{"compound": "TiSi", "space_group": "Pnma", "system": "Co migration by the vacancy mechanism, on Ti's site, paired with a vacancy of Ti, axes b < c < a, rich limits set by the pure elements or spontaneous vacancies, ignoring other compounds", "method": "DFT (r2SCAN)", "remark": "this method missed its lab check; diffusion in real samples may be far faster", "activation energy of diffusion with equilibrium vacancies, Ti-rich [eV]": 6.26, "activation energy of diffusion with equilibrium vacancies, Si-rich [eV]": 4.65}
{"compound": "ferroelectric orthorhombic HfO2", "system": "Ti substitutional on Hf (Ti_Hf), charge +2, spin 1, about C1 symmetry, nucleus: Ti with 7 O at 1.91 to 2.25 Å, part of the defect, 2.25 Å from the atom with the most spin", "method": "hybrid DFT (HSE06)", "remark": "not checked against measurements; a lower, rearranged state exists; the electron may be partly the host's own", "⁴⁷Ti quadrupolar coupling constant [MHz]": 32.7, "asymmetry parameter η": 0.12}
{"compound": "amorphous oxide of Ga and Zn in the atomic ratio 1:1", "system": "O atom (of a hydroxyl; neighbours Ga at 1.88 Å (which has 5 O), Zn at 2.02 Å (4 O); H at 0.994 Å; 0.99 Å from the defect) at interstitial H (charge +1; as a hydroxyl; nearest metals Zn at 2.2 Å, Ga at 2.3 Å, Zn at 2.4 Å, Zn at 2.6 Å and Ga at 2.6 Å)", "method": "LAK ΔSCF on r2SCAN geometries", "remark": "a learned potential made the glass; without the cell's charged background, about 0.2 eV higher per unit of positive charge", "EB(O 1s) − ⟨EB(O 1s, defect-free film)⟩ [eV]": 0.90}
{"compound": "V_N near the Si3N4/Si(111) interface", "system": "site in the amorphous Si3N4 film, 1.2 Å off interface 1, CN = 3 (Si)", "method": "HISS", "remark": "one site in one model; shallow levels aren't counted; the defect moves or rebonds away from this site", "charge state of lowest formation energy with EF at the silicon valence band edge [e]": 1, "thermodynamically stable charge state for EF at the Si CBM [e]": -1}
{"compound": "Si(100)-(2×1) with one NH2 and one H coadsorbed on each dimer in a non-alternating arrangement along the row", "system": "C atom (in C5H2F6O2; bonded to O and 2 C, and to Si of the surface) of reacted hexafluoroacetylacetone (enol) (inserted into a surface Si-Si bond), 0.85 nm⁻² coverage", "method": "PBEsol ΔSCF on r2SCAN+rVV10 geometries", "remark": "not checked against measurements; other products may be lower", "chemical shift in C 1s binding energy against C bonded to O and 2 C in gaseous 1,1,1,5,5,5-hexafluoro-2,4-pentanedione (bonds of 1.23, 1.43 and 1.54 Å to heavy atoms) [eV]": -3.33}
{"compound": "bilayer of GaSe-type GaInTe2 (Te-In-Ga-Te from the bottom) on GaSe-type GaInTe2 (Te-Ga-In-Te from the bottom) in AbbA CbbC stacking", "system": "anion positions in capital letters, lowest atomic plane first", "method": "DFT (LDA)", "remark": "not checked against measurements", "energy relative to AbbA BaaB stacking [meV per unit cell]": 0.98, "perpendicular distance between facing atomic planes of neighbouring layers [Å]": 3.099, "rigid-layer shear mode frequency [cm-1]": 14.3, "interlayer breathing mode frequency in the rigid-layer approximation [cm-1]": 21.2}
{"compound": "single Zr adatom at a close-packed step on vicinal Ag(100)", "method": "transition-state theory on RPBE with r2SCAN+rVV10's prefactor", "remark": "the same calculation in r2SCAN+rVV10 missed its lab check on barriers; the adatom is metastable, as it's lower once it enters or rearranges the surface; functionals disagree on its spin", "step-edge diffusion hop rate per path along the lower side of the step at 25 °C [s⁻¹]": 6.6e+06, "step-edge diffusion hop rate per path along the lower side of the step at 100 °C [s⁻¹]": 8.5e+07, "step-edge diffusion hop rate per path along the lower side of the step at 250 °C [s⁻¹]": 1.6e+09, "step-edge diffusion hop rate per path along the lower side of the step at 400 °C [s⁻¹]": 8e+09}
{"compound": "antipolar orthorhombic Pbca HfO2 with a titanium cation fraction of 12.5%", "system": "on a (111) polar-phase template at -2% epitaxial strain, in its own energetically favored orientation, one Hf28Ti4O64 quasirandom configuration", "method": "DFT (LDA)", "remark": "not checked against measurements", "shortest pseudocubic lattice parameter [Å]": 4.879, "intermediate pseudocubic lattice constant [Å]": 4.935, "length of the longest pseudocubic cell edge [Å]": 5.110}
{"compound": "amorphous oxide of Ga and Zn in the atomic ratio 1:5", "system": "O atom (of those within 4 Å) whose 1s level changes most at an O vacancy (charge 0)", "method": "HSE06 ΔSCF on r2SCAN geometries", "remark": "not checked against measurements; a learned potential made the glass; some sites include a lasting rearrangement of the glass", "site-averaged O 1s CLS in 3-fold zinc coordination (3 sites, site BE minus mean O BE in the defect-free film) [eV]": -0.71, "site-averaged O 1s CLS in 4-fold zinc coordination (9 sites, site BE minus mean O BE in the defect-free film) [eV]": -0.21}
{"compound": "O interstitial in an amorphous In-Ga mixed oxide (In:Ga = 2:1 by moles of metal)", "system": "at a site where it rests at charge 0 as a peroxide ion, with O bonded to In at 2.18 Å, In at 2.23 Å, In at 2.26 Å, and O bonded to In at 2.17 Å, In at 2.43 Å, In at 2.56 Å, Fermi level at the conduction band minimum, against ½O2", "method": "HSE06 (relaxed in HSE06)", "remark": "a learned potential made the glass; not checked against measurements, and a related check on crystals missed; one site in one model; a lower form of another sort isn't counted", "energy required to form the defect in charge state -1 [eV]": 0.78}
{"compound": "transition state of the gas-phase protolysis Ti(CH3)2Cp2 + HI → Ti(CH3)Cp2I + CH4", "system": "spin multiplicity 1, reaction step 2/2", "method": "ωB97X-D3(BJ)", "abs(ν_imag) [cm-1]": 114, "titanium–hydrogen interatomic distance for the additional bond joining the reactants [Å]": 2.28, "Mayer bond order of the extra titanium–hydrogen bond connecting the two reactant fragments": 0.13, "q_Hirshfeld (first reactant fragment) [e]": 0.49}
{"compound": "tetragonal (P42/nmc) ZrO2 co-doped with 3.12 at.% Ge and 3.12 at.% Sn (cation basis)", "system": "zero stress, one Zr30GeSnO64 special quasirandom structure (SQS)", "method": "HSE06 on r2SCAN+rVV10 geometries", "remark": "the same calculation in r2SCAN+rVV10 missed its lab check", "ΔE vs. Pca2_1 [meV per formula unit]": 2.7}
{"compound": "bare α-Al2O3(0001) slab", "system": "band of the Si-O stretch of O bonded to three Al and Si (mixed with the symmetric Al-O stretch of O bonded to three Al and Si; one mode per cell) at the reacting site after the step SiMe3(NMe2) → SiMe3* + NMe2*, 1.4 nm² per periodic cell", "method": "r2SCAN+rVV10", "remark": "such values missed their lab check in r2SCAN+rVV10; other bonds also changed, which the equation doesn't show; the product may have lower forms; less sure, as it couples to atoms that were held", "harmonic frequency [cm-1]": 712, "harmonic frequency of the deuterated isotopologue (D replacing H) [cm-1]": 706}
{"compound": "gaseous Mg(OiPr)2", "system": "name: diisopropoxomagnesium", "method": "binary-encounter-Bethe (BEB) theory on Hartree-Fock orbitals with an ωB97M-V threshold", "remark": "not checked against measurements", "Maxwellian EII rate coefficient at kT_e = 2 eV [m³/s]": 4.6e-16, "Maxwellian EII rate coefficient at kT_e = 3 eV [m³/s]": 3.8e-15, "Maxwellian EII rate coefficient at kT_e = 5 eV [m³/s]": 2.6e-14, "Maxwellian EII rate coefficient at kT_e = 10 eV [m³/s]": 1.4e-13}
{"compound": "fluorite CeO2", "system": "B substitutional on O (B_O)", "method": "DFT (r2SCAN)", "net atomic charge of B from Bader analysis, defect charge state +5 [e]": 2.38}
{"compound": "bare rutile SnO2(110)", "system": "ordered monolayer of the phosphonic acid C11H25O3P (R-PO(OH)2 → RPO3H* + H*, R = undecyl, H* on a surface anion)", "method": "BEEF-vdW on rev-vdW-DF2 geometries", "remark": "not checked against measurements; sensitive to the slab's thickness; a small difference, which magnifies errors; at one density or more, a proton has passed between the heads, so the equation gives their average form; at one density or more, protons moved, so the layer isn't quite the equation's product", "reaction energy per additional molecule as coverage goes from 2.33 to 3.11 nm⁻² (negative if favourable) [eV]": -2.4}
{"compound": "the reaction Ru(PhEt)(chd)* → Ru(chd)* + PhEt* on Ru(10-15) precovered with 5.9 NH per nm²", "system": "1.69 nm² cell, PhEt: ethylbenzene, chd: 1,3-cyclohexadiene", "method": "rev-vdW-DF2", "remark": "this method missed its lab check on clean surfaces' barriers; the layer rearranges into a higher form than its reference, and a lower one may exist; the search may have missed a lower arrangement of the layer", "ETS relative to the gas-phase reactant [eV]": -2.49}
{"compound": "hexagonal MoC", "space_group": "P-6m2, hexagonal", "system": "cleavage along the (11-20) plane, WC structure, interlayer spacing of 1.46 Å at the cut, mixed Mo/C termination on both faces", "method": "PBEsol on rescaled r2SCAN geometries", "remark": "not checked against measurements", "relaxed work of separation W_sep in the 1×1 surface cell (both surfaces combined) [J/m2]": 7.50, "unrelaxed cleavage energy (total for both faces) [J/m2]": 8.46, "maximum traction under rigid separation (estimated at the r2SCAN peak-traction opening) [GPa]": 63.4}
{"compound": "TiO2 termination of the clean tetragonal SrTiO3(001) surface", "system": "etch step CCl4(g) → CCl3 (on 2 Ti) + Cl (on 1 Ti), where the CCl3 is held only through its Cl, with no bond from its C to the surface (CCl4 breaking its C-Cl bond), 1.21 nm² slab cell", "method": "r2SCAN+rVV10", "ZPE correction to E_ads before reaction [eV]": 0.02, "difference in zero-point vibrational energy between the product and the separated reactants [eV]": -0.03}
{"compound": "titanium cluster containing 3 atoms, supported on platinum(111)", "system": "lowest-energy structure found, unreacted with the surface", "method": "r2SCAN+rVV10", "remark": "this method missed its lab check; rests on an intact structure that is metastable against reacting with the surface; the program warned about an electronic state", "binding energy per atom relative to isolated adatoms (positive = bound) [eV]": -0.64, "formation energy per atom with respect to bulk metal [eV]": -1.14, "Eb/n relative to isolated gas-phase atoms (positive = bound) [eV]": 6.01}
{"compound": "amorphous oxide of In and Ga in the atomic ratio 1:2", "system": "Ga atom (bonded to 4 O at 1.79 to 1.92 Å), pristine structure from quench run 5", "method": "HSE06 on r2SCAN geometries", "remark": "such values missed their lab check; a learned potential made the glass", "C_Q (e²qQ/h) of ⁷¹Ga [MHz]": 21.9}
{"compound": "GaP", "system": "defect pair of an O substitutional on P and a Mg substitutional on Ga (O_P–Mg_Ga), charge -1, spin 1/2, about Cs symmetry, nucleus: Ga with 4 P at 2.35 to 2.36 Å, 3.87 Å from the atom with the most spin, mean of 2 alike", "method": "r2SCAN on HSE06 geometries", "remark": "the isotropic part lacks core polarization; in a test radical the isotropic part was over 25% off the all-electron value", "⁶⁹Ga isotropic hyperfine coupling [MHz]": 141, "b(⁶⁹Ga) (axial hf term, A∥ = a + 2b) [MHz]": 6.48}
{"compound": "zinc-blende SiC", "system": "defect pair of a H interstitial defect and a P substitutional on Si (H_i–P_Si), 3C polytype, charge +1, spin 1/2, about C3v symmetry, nucleus: C with 1 H at 1.09 Å and 3 Si at 1.86 Å, 2.82 Å from the atom with the most spin", "method": "DD-PBE0 on HSE06 geometries", "remark": "this charge is never the stable one", "¹³C Fermi contact term a [MHz]": 38.2, "¹³C anisotropic hyperfine parameter b (A∥ = a + 2b) [MHz]": 5.80, "spin density integrated over the atom's Voronoi cell [electrons]": 0.043}
{"compound": "amorphous Ta4N5 with one added Si atom", "system": "geometry-optimized from the largest cavities, site average", "method": "PBEsol on r2SCAN geometries", "remark": "the same calculation in r2SCAN missed its lab check; a learned potential made the glass; single hops understate the barrier to diffusion", "smallest single-jump activation barrier [eV]": 0.92}